{"compound": "PtAuGa₂", "system": "(110) surface slab, roughly 9 angstroms thick, using the ordered phase's crystallographic axes", "method": "PBEsol", "WF [eV]": 4.3}
{"compound": "B19′ TiPd", "system": "(010) slab, 11.3 Å thick film", "method": "MS-PBEl", "WF [eV]": 4.1}
{"compound": "Ti2Ni2Ga", "space_group": "P4/mbm", "system": "neutral Ga-on-Ti antisite, 30-atom cell", "method": "AM05", "near-Fermi-level density of states (DOS, window half-width ≈ 0.4 eV) [states/eV per atom]": 0.693}
{"compound": "MoAlSb", "space_group": "No. 107", "system": "(100) slab, 5.2 Å thick film", "method": "r2SCAN", "mean distance to the closest neighbouring atom [Å]": 2.597, "film thickness (nucleus to nucleus) [Å]": 3.862, "smallest interatomic separation [Å]": 2.319}
{"compound": "Ba2Sc2O5", "space_group": "Cm", "system": "N substituting for O (4-fold site), 1 in 20", "method": "r2SCAN+D3(BJ)-ATM", "remark": "doubtful", "calculated largest eigenvalue gap in the neighborhood of the Fermi level [eV]": 1.976}
{"compound": "MgTi5Ni6", "space_group": "C2/m", "system": "Sc substituting for Ti (site 2 of 3), 1 in 10", "method": "rVV10", "near-Fermi-level density of states (DOS, window half-width ≈ 0.4 eV) [states/eV per atom]": 1.019}
{"compound": "CaPbGeO₄", "space_group": "No. 43", "method": "HSE06", "formation energy from the elements [eV/atom]": -2.0}
{"compound": "rhombohedral LaNiO₃", "system": "(112̄0) slab, 8.1 Å thick film", "method": "HSE06", "remark": "doubtful", "electron affinity [eV]": 6.3}
{"compound": "Sr4In3AuN4", "space_group": "I4mm", "method": "vdW-DF-C09", "remark": "doubtful: it includes the strain energy of another functional's geometry", "mixing energy relative to SrInN and SrAuN in the P4/nmm structure [meV atom⁻¹]": -30.88}
{"compound": "YZr₂Zn", "space_group": "No. 99", "system": "(110) slab, 9.3 Å thick film", "method": "r2SCAN", "WF [eV]": 3.4}
{"compound": "Fe₂PtNi₄", "space_group": "No. 8", "system": "(010) slab, 3.9 Å thick film", "method": "r2SCAN+rVV10", "remark": "doubtful: it includes the strain energy of another functional's geometry", "E_surf [J m-2]": 2.6}
{"compound": "SrCaTe4", "space_group": "P4/nbm", "method": "MACE-MPA-0 (machine-learned potential)", "formation energy from the elements [eV/atom]": -1.1}
{"compound": "Sc6AgTe2", "space_group": "P-62m", "system": "(10-10) surface, 13.5 Å film", "method": "rev-vdW-DF2", "WF [eV]": 3.5}
{"compound": "Ti2TaMo3", "space_group": "P3m1", "system": "(11-20) surface, 6.8 Å film", "method": "PBEsol", "calculated energy band gap [eV]": 0.0}
{"compound": "IrSF", "space_group": "No. 156", "system": "two-dimensional crystal, layer number N = 1", "method": "LDA", "remark": "doubtful", "electron affinity [eV]": 3.9}
{"compound": "SnTe₂", "space_group": "No. 164", "method": "MS2", "near-Fermi-level density of states (DOS, window half-width ≈ 0.4 eV) [states/eV per atom]": 0.537}